Calculated properties

1. (2×2) reconstruction of clean GaAs(111)B, reaction PH2C(CH3)3(g) → PHC(CH3)3* + H* (dissociative adsorption) at two atoms of one trimer (bare As and bare As), 1.66 nm² surface cell: transition-state theory on rev-vdW-DF2//r2SCAN+rVV10 (remark: r2SCAN+rVV10 missed its lab check on barriers) log10 of the rate constant in s⁻¹ from the adsorbed state at 400 °C -2.2, log10 of the rate constant in s⁻¹ from the adsorbed state at 550 °C 0.6, log10 of the rate constant in s⁻¹ from the adsorbed state at 700 °C 2.5
2. amorphous mixed oxide of indium, gallium and zinc in the atomic proportions 2:3:1, In atom (bonded to 6 O at 2.07 to 2.43 Å), quenched, defect-free, sample ID 6: r2SCAN with semicore states (remark: such values missed their lab check, which had only other elements; a learned potential made the glass) ¹¹⁵In C_Q -320 MHz
3. amorphous mixed oxide of indium, gallium and zinc in the atomic proportions 1:1:4, Zn atom (with a share of the trapped electrons; neighbours O at 1.86 and 2.01 Å; H at 2.00 Å; nearest metal In at 2.57 Å; 2.0 Å from the defect) at an O vacancy holding one H (charge -1; as H on metal; the missing O was bonded to 1 In and 3 Zn; nearest metals Zn at 1.7 Å, Zn at 1.9 Å, Zn at 2.0 Å, In at 2.4 Å and Zn at 3.6 Å): HSE06 ΔSCF on r2SCAN geometries (remark: not checked against measurements; a learned potential made the glass; it may ionize in a larger cell; metals trap two of the electrons, and in HSE06 such forms are almost never as stable as charge +1; includes a lasting rearrangement of the glass; without the cell's charged background, about 0.2 eV higher per unit of positive charge) E_B(Zn 2p) − ⟨E_B(Zn 2p, defect-free film)⟩ 0.16 eV
4. rearranged form of bare C54-TiSi2(001), after adsorbing 3.8 S per nm², removal of one surface atom as Ti(g), 1.57 nm² cell: RPBE//r2SCAN+rVV10 (remark: not checked against measurements; a rebuilt layer, which a real surface needn't reach; an upper bound) energy of removal at the most favourable site found, using surface ligands where any are needed 6.06 eV
5. interstitial O in the subsurface of Si/Ti-terminated TiSi(210), axes b < c < a, 1.0 O atoms/nm², most stable site 2.15 to 4.3 Å deep: rev-vdW-DF2 largest host-lattice atomic displacement u_max 0.22 Å, lattice distortion energy of the host 0.72 eV
6. orthorhombic PdSi [Pnma, no. 62], rearranged defect that replaces one Pd with C: PBEsol + defect scattering theory (remark: not checked against measurements; less reliable, as a host atom has left its site) Δρ_0,avg/c in the dilute limit 34.4 μΩ cm per at.%
7. [Zr(C4H4O6)(H2O)6]²⁺ = [Zr(C4H4O6)(OH)(H2O)4]⁺ + H2O + H⁺ (aqueous), ligand, in any protonation state: L-tartrate: ωB97M-V/SMD//B3LYP-D4 with 12 explicit outer waters (remark: this method missed its lab check; the method's mean absolute error on like measurements is 1.6 log units) −log K_a at 25 °C 5.6, Δ_rG° at 25 °C 32.2 kJ mol⁻¹
8. hydroxylated m-ZrO2(-111) slab with 4.5 bridge-bonded OH per nm² of surface, C atom (bonded to 2 H, N and C; one of 4 alike) of intact adsorbed SiH2(NEt2)2, adsorbate coverage of 0.75 per nm²: r2SCAN ΔSCF on r2SCAN+rVV10 geometries (remark: not checked against measurements; a bond of the surface opens) core-level C 1s binding-energy shift relative to C bonded to 2 H, N and C in gaseous SiH2(NEt2)2 -1.23 eV, initial-state part of the C 1s shift (relative to C bonded to 2 H, N and C in gaseous SiH2(NEt2)2) 0.00 eV, final-state (screening) part of the C 1s shift (relative to C bonded to 2 H, N and C in gaseous SiH2(NEt2)2) -1.23 eV
9. tetragonal SrTiO3 [I4/mcm], Cr on Ti's site, net spin 2 μB at charge 0 and 3 μB at charge -1: HSE06 hybrid DFT (remark: depends on the cell's size; may include a distortion of the host itself) mass-weighted lattice relaxation ΔQ between the 0 and -1 charge states 2.05 amu^½ Å, largest single-atom relaxation between charge states 0 and -1 0.14 Å
10. 4H-SiC [P63mc], Mg on Si's site next to Si on C's site, 4H polytype, charge +4, Cs symmetry, local vibrational mode: the highest of 2 found about its light atoms, mostly of atoms other than the defect's Si, in a phonon gap: r2SCAN meta-GGA (remark: its lab check passed, but had no case like this; further local modes may be missing) isotopic shift Δω in the harmonic approximation (¹³C relative to ¹²C at a site 1.97 Å from the Si of the defect) -12.0 cm^-1
11. SiH2Cl adsorbed on Ni/Si-terminated NiSi(111) precovered with 2.6 PF3 per nm², 1.16 nm² cell: RPBE//rev-vdW-DF2 (remark: the same calculation in rev-vdW-DF2 missed its lab check on clean surfaces) formation energy w.r.t. SiH4(g) + HCl(g) + H2(g) -0.81 eV, E_ads − E_ads(clean surface), positive if weaker 0.37 eV
12. hydroxylated m-HfO2(-111) slab with 2.3 singly coordinated and 2.3 bridge-bonded OH groups per nm² of surface, surface Hf atom (bonded to 6 O, and to N of the adsorbate; 1.5 Å below the adsorbate-free surface's top heavy atom) beside the adsorbed product of the step O-H* + O-Zr(C5H5)(NMe2)2* → (O)2Zr(C5H5)(NMe2)* + HNMe2 (earlier: ZrCp(NMe2)3 binds at O-H and loses NMe2 as HNMe2), adsorbate coverage of 0.76 per nm²: HSE06 ΔSCF on r2SCAN+rVV10 geometries (remark: its lab check passed, but had no case like this; its calibration, in a metal, may not carry over; the product may have lower forms; less sure for a transition metal in a compound) E_B(Hf 4f7/2) (adsorbate-free surface E_vac = 0, calibrated to one experimental line) 21.20 eV
13. H-terminated diamond(111), with one H on each top C atom, ordered monolayer of the alkyne C6H10 (C-H* + R-C≡CH → C-CH=CHR*, R = butyl): BEEF-vdW on rev-vdW-DF2 geometries (remark: this kind of calculation missed its lab check) energetically most favorable coverage on a per-molecule basis (out of 3.65, 4.56 and 5.21) 4.56 molecules/nm²
14. amorphous La2Si2O7, reaction Si-O + HBr → Si-Br + H-O of one molecule with one Si-O bond, at one 1.66 Å bond picked for a low transition state, with the attacked Si bonded to 4 O, and the leaving O to 2 Si at an angle of 123° to the bond, before the molecule comes: r2SCAN+rVV10 (remark: a learned potential made the glass) partial charge of the attacked silicon from Bader analysis 3.22 e, Bader charge of the leaving oxygen -1.66 e
15. zinc-blende GaP [F-43m], Pt on Ga's site, net spin 2 μB at charge +1 and 3 μB at charge 0: HISS + one-dimensional multiphonon theory with HSE06 coupling (remark: the spin is unsure; from an extrapolated curve; such values missed their lab check badly, and real capture can be far faster) direct NMP hole capture cross section, 300 K, charge state 0 7.7e-15 cm²
16. rock salt Al0.67Sc0.33N with P on 2.08% of the anion sites, fully relaxed Al32Sc16PN47 supercell, one special quasi-random structure: DFT (PBEsol) (remark: the same calculation in r2SCAN+rVV10 missed its lab check) total energy difference with respect to the wurtzite phase 71.6 meV per formula unit
17. reaction AlCl3* → AlCl2* + Cl* on Al-terminated γ-TiAl(110) precovered with 8.8 Cl per nm², surface cell area 1.37 nm²: r2SCAN+rVV10//rev-vdW-DF2 (remark: the same calculation in rev-vdW-DF2 missed its lab check on clean surfaces' barriers; the surface itself rearranges; the layer rearranges into a higher form than its reference, and a lower one may exist; an adsorbed state may be short-lived; the layer has a lower arrangement that the search missed; the search may have missed a lower arrangement of the layer; may include a further rebuilding of the surface; the layer is metastable; only an estimate, as no saddle converged; the slab's lower magnetic state isn't used) activation energy from the adsorbed reactant 1.24 eV
18. the reaction H2* → 2 H* on Al/Cu-terminated η2-CuAl(001) (axes b < c < a): rev-vdW-DF2 (remark: not checked against measurements) reaction energy relative to isolated adsorbed species, without coadsorbate interactions -0.36 eV
19. reaction of Si(NH2)2(OH)-NH2 (cluster model of silicon nitride) with HO2⁻ in water that cleaves the Si-N bond of the cluster while leaving the O-O bond of HO2⁻ intact, 3 additional explicit H₂O, etchant at 1 mol L⁻¹, associative reaction path: DLPNO-CCSD(T)/CBS//B3LYP-D4 plus ωB97M-V/SMD solvation (remark: this method missed its lab check; ωB97M-V's Si-N barriers are far below those from measured etch rates) largest free energy barrier at 25 °C measured from the reactants or any preceding minimum 40.6 kJ mol⁻¹, per-bond log10 TST rate (rate in s⁻¹) for 1 M etchant at T = 25 °C 5.7
20. the gas-phase oxidative addition IrH(PF3)3 + NH3 → IrH2(NH2)(PF3)3: ωB97M-V//ωB97X-D3(BJ) Eckart tunnelling factor κ for the highest singlet-path TS at 100 °C 1, Eckart tunnelling factor κ for the highest singlet-path TS at 200 °C 1, Eckart tunnelling factor κ for the highest singlet-path TS at 300 °C 1, Eckart tunnelling factor κ for the highest singlet-path TS at 400 °C 1
21. amorphous mixed oxide of indium, gallium and zinc in the atomic proportions 5:1:3, O atom (bonded to 4 Zn; 3.93 Å from the defect) at an O vacancy with one H 3.0 Å away (charge -1; as H on metal; the missing O was bonded to 1 Ga and 2 Zn; the metals nearest to the vacant site are Ga at 1.6 Å, Zn at 1.7 Å, Zn at 2.0 Å, Zn at 3.0 Å and Zn at 3.2 Å): LAK on r2SCAN geometries (remark: such values missed their lab check; a learned potential made the glass; it may ionize in a larger cell; metals trap two of the electrons, and in HSE06 such forms are almost never as stable as charge +1) ¹⁷O NMR quadrupolar coupling parameter C_Q 2.99 MHz
22. TiO2 in the anatase structure with 1 Ti vacancy accompanying 2 Ti-site W per 16 formula units, lowest-energy arrangement identified, zero stress, space group C2, ideal anatase setting with a ≤ b, monodomain, clamped (constant-strain) response at 0 K: r2SCAN+rVV10 with PBEsol's Born charges and ε∞ (remark: this method missed its lab check) smallest principal value of the zero-frequency dielectric tensor 23.1, middle eigenvalue of the static dielectric tensor 55.3, largest principal zero-frequency dielectric constant 59.1
23. amorphous mixed oxide of indium, gallium and zinc in the atomic proportions 1:3:2, In atom (bonded to 6 O; 3.65 Å from the defect) at an O vacancy (charge 0; the missing O was bonded to 3 Ga; nearest metals Ga at 1.6 Å, Ga at 2.5 Å, Zn at 2.6 Å, Ga at 2.6 Å and Ga at 3.3 Å): r2SCAN meta-GGA (remark: not checked against measurements; a learned potential made the glass; with the core hole its sign may differ) initial-state contribution to the In 1s binding energy shift from the average over In atoms in the defect-free film 0.11 eV, In 1s BE shift (initial state only, same atom, defective minus pristine) -0.16 eV
24. amorphous SiO2 with one OH group per six Si atoms (Si36O75H6 model), reaction Si-O + CH3OH → Si-OCH3 + H-O of one molecule with one Si-O bond, at the TS for cleavage of one typical Si–O bond (length 1.64 Å, Si–O–Si angle 132°, Si center bound to 4 O, departing O to 2 Si): r2SCAN+rVV10 (remark: the glass is a bond-switching model; leaves out any barrier to the bond's final parting) ν_imag (rest of the glass frozen) 1214 cm^-1, separation between the Si under attack and the departing O 1.76 Å, separation between the Si under attack and the incoming molecule's O 1.78 Å, O–H distance (O from the molecule, H the transferred atom) 1.28 Å, r(leaving O···transferred H) 1.20 Å
25. SnF3(PH3) + F⁺ + 2e⁻ channel in the electron ionization of gas-phase SnF4(PH3): CCSD(T)//ωB97X-D3(BJ) (remark: not checked against measurements) minimum energy thermochemically required for the reaction at 0 K 22.16 eV
26. Mo [Im-3m, no. 229], ordered Bi-for-Mo substitution (1 per 16 Mo sites), charge-neutral Mo15Bi cell with Pm-3m symmetry, uniaxial tensile loading along [100], all other stress components relaxed to zero: r2SCAN meta-GGA transverse strain along [010] at 1% tensile strain -0.3 %, transverse strain along [010] at 2.5% tensile strain -0.7 %, transverse strain along [010] at 5% tensile strain -1.4 %, transverse strain along [010] at 7.5% tensile strain -2.2 %, transverse strain along [010] at 10% tensile strain -2.9 %, transverse strain along [010] at 12.5% tensile strain -3.8 %
27. wurtzite ZnO with Li on 4.17% of the cation sites and Y on 4.17% of the cation sites, stress-free, one quasi-random Zn44Li2Y2O48 cell, lowest unconstrained path found for polarization reversal in 48 formula units: HSE06 on r2SCAN+rVV10 geometries (remark: not checked against measurements) ferroelectric switching barrier 46.3 meV per formula unit
28. bilayer of GaSe-type GaInS2 (S-Ga-In-S from the bottom) on HfSe2 in AbC BccB stacking, stacking written from the bottom layer up, anion sites capitalized, lattice mismatch fully accommodated by strain: optB86b-vdW (remark: not checked against measurements; sensitive to the choice of valence shells) energy relative to AbC AbbA stacking 20.27 meV per unit cell, distance from the top atomic plane of the lower layer to the bottom atomic plane of the upper layer 3.162 Å
29. acid hydrolysis of the Si–O bond in the SiGe cluster model SiH2(GeH3)-OH by aqueous H3O⁺, 3 additional explicit H₂O, etchant at 1 mol L⁻¹, associative reaction path: ωB97M-V/SMD//B3LYP-D4 (remark: this method missed its lab check; probably too high, as the hydronium must stay beside the bond) ΔE‡_elec(gas) contribution to ΔG‡ (25 °C) -52.3 kJ mol⁻¹, ΔΔG‡_solv (continuum model, 25 °C) 39.0 kJ mol⁻¹, zero-point energy contribution to the Gibbs free energy of activation at 25 °C 11.1 kJ mol⁻¹, thermal enthalpy term in the activation free energy at 25 °C 0.1 kJ mol⁻¹, −TΔS‡ at 25 °C 50.2 kJ mol⁻¹
30. second TS in the aqueous Mo-O bond-breaking reaction between H3PO4 and the MoO2(OH)-OMoO2OH cluster model of MoO3, 2 further explicit waters, etchant at 1 mol/L, a path on which the metal first binds the new group; at this point: H transfer: B3LYP-D4/C-PCM distance between the central Mo and the leaving O 2.276 Å, magnitude of the imaginary wavenumber 254 cm^-1
31. zinc-blende BN, substitutional S on the N site paired with interstitial H (S_{N}–H_{i}), charge 0, C3v symmetry, local vibrational mode: the 2nd highest of 2, a bend or wag of H across its bond to B, 2-fold degenerate: r2SCAN meta-GGA kinetic energy distribution (KED) fraction for the H atom in the defect 0.94
32. Hf–O bond cleavage in Hf(OH)3-OHf(OH)3 (a cluster model of HfO2) by aqueous NH2OH attacking through its O atom, 3 additional explicit water molecules, 1 M etchant, pathway in which the metal first binds the incoming group: ωB97M-V/SMD//B3LYP-D4 (remark: this method missed its lab check; includes the metal's uptake of water; the metal may hold too few waters; forms with a further bridge, which can be much lower, were left out) first transition-state free energy referenced to the reactants at infinite separation (hafnium–oxygen bond formation, 25 °C) -69.3 kJ mol⁻¹, ΔG(INT) relative to isolated reactants (bond unbroken, new metal-bound group other than H₂O, T = 25 °C) -120.6 kJ mol⁻¹, ΔG_TS2 relative to the free reactants (Hf-O breaking, T = 25 °C) -64.0 kJ mol⁻¹, relative Gibbs energy of the post-reaction complex (25 °C, separated reactants as zero) -85.3 kJ mol⁻¹